First-principles data

PdNi in C2/m, (001) surface, 8.6 Å thick film | r²SCAN (remark: doubtful: it includes the strain energy of another functional's geometry) | surface energy σ: 1.82 J/m²
ZrTiAs2 in R3m, (11-20) surface, 5.5 Å thick film | BLYP (remark: doubtful: it includes the strain energy of another functional's geometry) | surface energy σ: 1.01 J/m²
InAl4N5 in I-4, (100) surface, 7.1 Å thick film | PBEsol+D3 | ionization potential: 5.75 eV
SrSnS2 in P21/m, (100) surface, 8.4 Å thick film | HSE | electron affinity (EA): 2.96 eV
NiV2F12 in P-1, atomically thin sheet, layer number N = 1 | r²SCAN | net spin moment: 0.13 μB/atom
VReMoO8 in P3m1 | vdW-DF2 | calculated E_gap: 0.00 eV
Cs4In2S5 in P-1 | r²SCAN | calculated largest spacing between adjacent energy levels near the Fermi level: 2.706 eV | calculated E_LUMO − E_HOMO: 2.706 eV
MgAu5Al in P4/mmm, Cu substituting for Au (12-fold site), 1 in 20 | GGA-PBEsol | N(E) within ~0.4 eV of EF: 0.294 states/eV per atom
ThOI2 in R3m | rVV10 | hole effective mass mh* harmonically averaged over directions: 0.495 mₑ | GH: 19.26 GPa | VRH Young's modulus: 50.32 GPa | C11: 129.8 GPa | C12: 64.09 GPa
In2SiS3 in P-1, atomically thin sheet, 3 monolayers | DFT-LDA | hole effective mass mh* harmonically averaged over directions: 2.296 mₑ
ZrNb4VN6 in R3, neutral Nb on the Zr site (Nb_Zr), 48-atom simulation cell | r²SCAN | average outward breathing displacement of the defect's nearest neighbours: -0.041 Å | largest host-atom relaxation distance: 0.042 Å
YAg9Bi2 in C2/m, neutral Ag vacancy (V_Ag) (site 1 of 3), 36-atom simulation cell | HSE | N(E) within ~0.4 eV of EF: 0.367 states/eV per atom
Pd7B3 in P63mc | rMS-RPBEl | N(E) within ~0.4 eV of EF: 0.341 states/eV per atom
Ge3Cl8 in P21/c | HSE | calculated E_gap: 2.74 eV
SrMg2Rh in R3m, (11-20) surface, 11.5 Å thick film | r2SCAN+SOC | WF: 3.12 eV
BaPtSi3 in I4mm, neutral Pt on the Si site (Pt_Si) (5-fold site), 25-atom simulation cell | r2SCAN+rVV10 | N(E) within ~0.4 eV of EF: 0.301 states/eV per atom
Ca2Cu2PAs in P-6m2, (11-20) surface, 4.1 Å film | BEEF-vdW | ionization potential: 4.13 eV
TiPdGe in F-43m, neutral Ge on the Ti site (Ge_Ti), 24 atoms per supercell, pure elements as reference | r²SCAN | defect formation enthalpy ΔHf: 2.51 eV
L12 VCo3 | r2SCAN+rVV10 | N(E) within ~0.4 eV of EF: 0.778 states/eV per atom
NbRu5Al4 in P4/mmm, (110) surface, 6.4 Å film | r²SCAN | calculated E_gap: 0.00 eV
orthorhombic indium tungstate | HSE | heat of formation: -2.02 eV/atom
Na2Ge3P3 in P-1, Mg-for-Na substitution (Mg_Na) (12-fold site), 1/8 substitution | r²SCAN | substitutional energy: 1.46 eV
CdI2-type VBr2 in P-3m1, sheet, 1 layer | rVV10 (remark: not the ground state) | ionization potential: 4.75 eV
Sr2Ni2SbAsN in P1 | HSE | calculated E_gap: 0.00 eV
Ru2Si in Pnma, (010) surface, 8.0 Å thick film | r²SCAN | N(E) within ~0.2 eV of EF: 0.687 states/eV per atom
B1 yttrium mononitride, As-for-N substitution (As_N), 1/27 substitution | r²SCAN | substitutional energy: 3.11 eV
KHgC2N2I in Cmcm, In substituting for Hg, 1 in 6 | HSE | calculated largest spacing between adjacent energy levels near the Fermi level: 2.664 eV | calculated E_LUMO − E_HOMO: 0.000 eV
manganese monoboride in Cmcm, (001) surface, 13.2 Å thick film | DFT-LDA | N(E) within ~0.2 eV of EF: 0.421 states/eV per atom | spin polarization near the Fermi level: 5.68 % | maximum local spin moment: 3.099 Bohr magnetons
HfZrN in P2/m | DFT-LDA | N(E) within ~0.4 eV of EF: 0.726 states/eV per atom
BaAg2SiSTe3 in Cm, Sb substituting for Si, 1 in 4 | r²SCAN | lattice parameter along the a axis: 9.158 Å | lattice constant b: 10.54 Å | c lattice constant: 6.863 Å | mean nearest-neighbor distance dNN of the dopant site: 2.525 Å | change in average atomic volume: 1.570 %
YBi2ScO6 in P1 | OFR2 (remark: doubtful) | hole effective mass mh* harmonically averaged over directions: 3.004 mₑ
H3CuZnO3Cl in P21/m, neutral H vacancy (site 1 of 2), 36-atom cell | PBEsol+DMFT | largest long-lived d-shell local moment in the paramagnetic state: 0.863 Bohr magnetons | largest instantaneous d-shell magnetic moment: 0.941 Bohr magnetons